DFT results

perovskite SrTiO3 with 4 Sr replaced by Ca in a supercell of 8 formula units, one quasi-random supercell, film orientation: (111), biaxial strain: 0%, space group: P1, pseudocubic axes: a ≤ b ≤ c by PBEsol (remark: the same calculation in PBEsol on the r2SCAN+rVV10 structure missed its lab check) -> optical dielectric constant ε_opt (E ∥ a) 6.08, optical dielectric constant along the b axis 6.02, cc component of the high-frequency dielectric tensor ε_∞ 5.57
Al7InN8 (Cm), substitutional As on the In site, alloy with an ordered atomic arrangement by HSE06 (remark: a further charge may be stable) -> highest stable defect charge state 2 e, lowest stable charge state 0.00 e
monoclinic HfO2, substitutional Cd on the Hf site, overall spin moment 1 μB when the defect charge is -1, 0 μB when it is -2 by DD-r2SCAN + one-dimensional multiphonon theory with HSE06 coupling (remark: one charge is never the lowest (negative U); the host also self-traps holes; from an extrapolated curve; other routes probably dominate; such values missed their lab check badly, and real capture can be far faster) -> σ_p (direct multiphonon, 300 K, q = -2) 2.9e-16 cm²
H2O on clean In0.5Ga0.5As(110), molecular adsorbate, areal density 0.69 nm⁻² by r2SCAN+rVV10 (remark: the alloy is an ordered stand-in) -> adsorbate net charge from Bader analysis 0.00 e, adsorbate-induced shift of the vacuum level -0.10 eV
melt-quenched amorphous InGaZnO4 (quench rate 270 K/ps), Ga atom (bonded to 4 O; 3.50 Å from the defect) at an O vacancy (charge 0; the missing O was bonded to 2 In and 1 Ga; nearest metals In at 1.7 Å, In at 1.8 Å, Ga at 2.4 Å, Ga at 3.5 Å and In at 3.7 Å) by r²SCAN (remark: such values missed their lab check; a learned potential made the glass; includes a lasting rearrangement of the glass) -> ⁷¹Ga quadrupolar coupling constant C_Q 23.4 MHz, quadrupole asymmetry parameter η 0.15
gaseous SO2F⁻, singlet, anion of: fluorodioxosulfur by ωB97X-D3(BJ) -> stockholder (Hirshfeld) charge on S 0.20 e, Hirshfeld (stockholder) charge of each O atom -0.45 e, stockholder (Hirshfeld) charge on F -0.30 e
beta-Si3N4, Si antisite on the N site neighboring a N monovacancy, N sites with 3 Si ligands, mean bond length 1.73 Å, and 3 Si ligands, mean bond length 1.74 Å, net spin moment 1 μB when the charge is +1 and 0 μB when it is 0, metastable geometry at charge 0 by DD-r2SCAN (remark: such values missed their lab check) -> relaxation energy in charge state +1, from the equilibrium geometry of charge state 0 0.98 eV, dimensionless Huang–Rhys coupling constant S for the defect relaxing in charge state +1 from its charge 0 geometry 17, effective phonon frequency ħΩ for charge state +1 in the +1/0 configuration coordinate diagram 50 meV, relaxation energy in charge state 0, from the equilibrium geometry of charge state +1 1.01 eV, dimensionless Huang–Rhys coupling constant S for the defect relaxing in charge state 0 from its charge +1 geometry 17, effective phonon frequency ħΩ for charge state 0 in the +1/0 configuration coordinate diagram 54 meV
GaSb (F-43m), (111) coherent twin boundary, ortho-twin, ε_⊥ = −3%, work term at constant σ_⊥ included by r²SCAN (remark: not checked against measurements) -> planar fault energy 30.3 mJ/m²
Ru atom occupying an Nb site in amorphous NbN, site-averaged by r²SCAN (remark: a learned potential made the glass) -> Q_B(Ru) 0.20 e, volume assigned to ruthenium by Bader partitioning of the charge density 15.8 Å3, atomic magnetic moment of Ru 0.0 μB, shortest interatomic distance from Ru 2.04 Å
bare ruthenium(0001), reaction Ru(EtCp)(dmpd) → C14H19Ru* + H* (by C-H scission; Ru(EtCp)(dmpd) = (2,4-dimethylpentadienyl)(ethylcyclopentadienyl)ruthenium) at a full inhibitor layer of aniline (bound by aniline → C6H6N* + ½ H2; 1.9 per nm²), less one molecule per cell,, A = 1.57 nm², P = 10 Pa by transition-state theory on r2SCAN+rVV10 (remark: not checked against measurements; with estimated vibrations) -> log10 of net reaction events per site per second at 150 °C, disregarding competing reactions 4.2, log10 of net reaction events per site per second at 250 °C, disregarding competing reactions 4.1, log10 of net reaction events per site per second at 350 °C, disregarding competing reactions 4.1
Si, substitutional S impurity neighboring a substitutional Te impurity, charge 0, atom: Si with 1 S at 2.31 Å and 3 Si at 2.33 to 2.34 Å, 2.3 Å from the defect by HSE06 ΔSCF on r2SCAN geometries (remark: such values missed their lab check; one k-point can split like atoms by about 0.3 eV; the frozen core may make Si's shifts 10 to 20% too large; less sure, as charge may have moved towards the hole) -> Si 2p binding energy shift with respect to the pristine bulk 0.16 eV
gaseous SiHCl2, name: dichlorosilyl radical by r2SCAN-D4//ωB97X-D3(BJ) (remark: not checked against measurements) -> vertical ionization potential 8.99 eV, vertical first electron affinity 1.25 eV, anion vertical detachment energy 2.82 eV
the reaction CH2CH2CCCHCHC* → CHCH2CCCHCHC* + H* on Ir(211) by rev-vdW-DF2 (remark: this method missed its lab check) -> forward activation barrier from the adsorbed reactant 0.36 eV
clean (111) surface of copper in comparison with amorphous SiO2 bearing 4.1 OH per square nanometer, initial uptake of (cyclopentadienyl)tris(dimethylamido)hafnium after the inhibitor aniline (100 Pa; a layer with a one-molecule gap in each cell wherever it stays), precursor partial pressure 10 Pa by transition-state theory on rev-vdW-DF2//r2SCAN+rVV10 (no better than guessing on published processes) (remark: this method missed its lab check on sticking probabilities; first steps on ideal surfaces, not a film's selectivity; one patch of a glass that a learned potential made; the slab has a lower form; this approach missed its lab check on selectivity; uptake on Cu(111) is rough) -> log10[uptake rate on Cu(111) / uptake rate on SiO2] at 150 °C -1.6, log10[uptake rate on Cu(111) / uptake rate on SiO2] at 250 °C -2.5, log10[uptake rate on Cu(111) / uptake rate on SiO2] at 350 °C -3.1
rhombohedral YOF (R-3m), Ta interstitial by DD-RSH-CAM (remark: a lower state may be missing; spin-orbit coupling matters here, and is left out; less sure for a partly filled d or f shell; an unsure finite-size correction; the host's gap may be too wide; this method missed its lab check) -> charge-state transition level (5+/3+) referenced to the VBM 3.86 eV, charge-state transition level (5+/3+) under the CBM 4.66 eV
organosilicate glass (SiCOH) with one methyl group to each Si (modelled as Si22C22O33H66), one He atom, at one cell's lowest site, centred 2.59 Å from the nearest atom of the undisturbed glass, closest contact He to H 2.62 Å by r2SCAN on r2SCAN+rVV10 geometries (remark: not checked against measurements; the glass is a bond-switching model) -> solution energy (relative to the free gas, negative if bound) 0.00 eV
the fourth intermediate in the aqueous cleavage of the Si-N bond of Si(NH2)2F-NH2 (a cluster model of silicon nitride) by H3PO4, 3 further explicit waters, etchant at 1 mol/L, associative path; at this point: adduct by B3LYP-D4/C-PCM -> Si–N_LG distance (LG: leaving group) 1.909 Å
amorphous In-Ga-Zn oxide (In:Ga:Zn = 1:3:6), O atom (neighbours Ga at 1.81 Å (which has 3 O), Ga at 1.83 Å (3 O), Zn at 2.04 Å (4 O); 2.63 Å from the defect) at an O vacancy holding one H (charge 0; as H on metal; the missing O was bonded to 1 Ga and 3 Zn; nearest metals Ga at 1.8 Å, Zn at 1.9 Å, Zn at 2.2 Å, Zn at 2.7 Å and Zn at 3.3 Å) by LAK on r2SCAN geometries (remark: a learned potential made the glass; this form is never the stable one in HSE06) -> s-projected atomic spin population (PAW sphere) 0.004 electrons, spin-up minus spin-down p occupancy of the atom's PAW sphere 0.060 electrons
CHCHO adsorbed on the Mo(321) surface by RPBE//rev-vdW-DF2 (remark: the same calculation in rev-vdW-DF2 missed its lab check) -> formation energy w.r.t. CH4(g) + H2O(g) + H2(g) 1.73 eV
clean (111) surface of rhodium, F atom (bonded to Ta, and to Rh of the surface; one of 2 alike) of intact adsorbed TaF5, areal coverage of 1.01 per square nanometer by r2SCAN ΔSCF on r2SCAN+rVV10 geometries (remark: its lab check passed, but had no case like this) -> Fermi-referenced F 1s XPS binding energy calibrated to a single measured peak 684.09 eV
quartz (SiO2) (P3_221), substitutional N on the O site neighboring substitutional Sn on the Si site, charge 0, spin 1/2, about C1 symmetry, nucleus: O with 2 Si at 1.61 to 1.62 Å, 2.65 Å from the atom with the most spin by PBEsol on HSE06 geometries -> ¹⁷O isotropic hyperfine coupling constant -1.20 MHz, anisotropic ¹⁷O hyperfine coupling constant b (A∥ = a + 2b) -10.3 MHz, nuclear quadrupole coupling constant of ¹⁷O -4.79 MHz, spin density integrated over the atom's Voronoi cell 0.059 electrons
polar orthorhombic (Pca21) ZrO2 with La on 6.25% of the cation sites and Ta on 6.25% of the cation sites, film orientation (001), biaxial strain +2%, alloy model: one Zr28La2Ta2O64 SQS, domain state: single, tensor axes: 1 = long axis, 3 = P direction from the fluorite reference by r2SCAN+rVV10 (remark: not checked against measurements) -> piezoelectric tensor component e33 -2.62 C m⁻², piezoelectric tensor component e31 -3.86 C m⁻², piezoelectric tensor component e32 -2.50 C m⁻², piezoelectric tensor component e15 -0.65 C m⁻², piezoelectric tensor component e24 0.52 C m⁻²
phosphorus-doped 4H-SiC (P6_3mc) with [P_C] = 7.6×10²⁰ cm⁻³ (1.56% of that sublattice), uncharged dopants in a regular array, each on a hexagonal site next to 4 silicon atoms, r2SCAN lattice as before doping, 3m symmetry at the dopant, SOC ignored by r²SCAN (remark: not checked against measurements; another form is close in energy, and other methods may prefer it) -> electron–dopant scattering potential (rms matrix element × cell volume) for states 1.18 Å⁻¹ apart and 0.00 eV from the band edge 75 eV Å³
clean monoclinic ZrO2(-111), ordered monolayer of the phosphonic acid C4H11O3P (R-PO(OH)2 → RPO3H* + H*, R = butyl, H* on a surface anion), 4.51 molecules/nm², 2 per cell by rev-vdW-DF2 (remark: a proton has passed between the heads, so the equation gives their average form) -> tail gauche bond count 0 per cell, mean molecule–substrate bond count 1.5 per molecule, average O–Zr bond length (molecule–surface) 2.18 Å
pair of neutral P and Ru atoms in vacuum, minimum-energy electronic state among those found by scalar-relativistic r2SCAN -> energy difference ΔE between the second-lowest and lowest electronic configurations found at a separation of 0.35 Å 0.86 eV, energy difference ΔE between the second-lowest and lowest electronic configurations found at a separation of 0.4 Å 0.50 eV, energy difference ΔE between the second-lowest and lowest electronic configurations found at a separation of 0.45 Å 0.60 eV, energy difference ΔE between the second-lowest and lowest electronic configurations found at a separation of 0.6 Å 0.24 eV, energy difference ΔE between the second-lowest and lowest electronic configurations found at a separation of 0.7 Å 0.06 eV, energy difference ΔE between the second-lowest and lowest electronic configurations found at a separation of 0.9 Å 0.17 eV
TaP (I4_1md), suspended (001)-oriented film, 1.71 nm in thickness,, asymmetric slab of 12 atomic layers, Ta-terminated top surface, 300 K, transport along the higher-conductivity in-plane <100> direction by RPBE on rescaled r2SCAN geometries (remark: not checked against measurements; functionals differ widely on its moments) -> ballistic electrical conductance per unit width with a rigid -0.2 eV shift of the Fermi level 11.1 G₀/nm, ballistic electrical conductance per unit width with a rigid -0.1 eV shift of the Fermi level 9.88 G₀/nm, ballistic electrical conductance per unit width with a rigid +0.1 eV shift of the Fermi level 7.15 G₀/nm, ballistic electrical conductance per unit width with a rigid +0.2 eV shift of the Fermi level 6.20 G₀/nm
H loss from CHNH* to give HCN* and H* on Si-terminated C49-TiSi2(021) (a axis shortest, b axis longest) by optB88-vdW//rev-vdW-DF2 (remark: the same calculation in rev-vdW-DF2 missed its lab check) -> forward activation barrier from the adsorbed reactant 0.87 eV
gas-phase dissociative electron attachment e⁻ + CoCp(CO)(PH3) → Co(CO)(PH3)⁻ + Cp by r2SCAN-D4//ωB97X-D3(BJ) (remark: not checked against measurements; the double hybrid and the other functionals disagree; a ground state's spin is unsure; a structure keeps a stray imaginary mode) -> thermochemical onset at 0 K 3.21 eV
random fcc Cu0.917Pd0.083 solid solution by r²SCAN -> lattice constant a 3.611 Å, Cu-Cu bond length (average) 2.546 Å, average copper-palladium bond length 2.588 Å, Pd-Pd bond length (average) 2.682 Å
Al(N(CH3)2)Cl2 adsorbed on Al-terminated θ-CuAl2(001) by rev-vdW-DF2 (remark: this method missed its lab check on binding energies) -> ΔG of adsorption at 200 °C and a pressure of 10 Pa, harmonic adsorbate model -0.86 eV, ΔG of adsorption at 300 °C and a pressure of 10 Pa, harmonic adsorbate model -0.57 eV, ΔG of adsorption at 400 °C and a pressure of 10 Pa, harmonic adsorbate model -0.29 eV
bare CoSi2(111), ending in a Si-Co-Si trilayer, surface Co atom (bonded to 7 Si, and to Ti of the adsorbate; 0.6 Å below the adsorbate-free surface's top heavy atom) beside intact adsorbed Ti(NMe2)4, coverage 0.91 per nm² by r2SCAN ΔSCF on r2SCAN+rVV10 geometries (remark: its lab check passed, but had no case like this; its calibration, in a metal, may not carry over) -> Fermi-referenced Co 2p3/2 XPS binding energy calibrated to a single measured peak 778.35 eV
bare W(110), reaction HfCp(NMe2)3 → C11H22HfN3* + H* (by C-H scission; HfCp(NMe2)3 = (cyclopentadienyl)tris(dimethylamido)hafnium) at a full inhibitor layer of 1-hexyne (bound by BuCCH → C6H9* + ½ H2; 5.4 per nm²), 1.48 nm² cell by rev-vdW-DF2//r2SCAN+rVV10 (remark: not checked against measurements; from a constrained structure, not a true saddle) -> transition-state energy relative to the separated reactants 4.98 eV, activation barrier relative to the adsorbed state 5.51 eV, increase in TS energy caused by the inhibitor, relative to the uninhibited surface, each at its best site 7.65 eV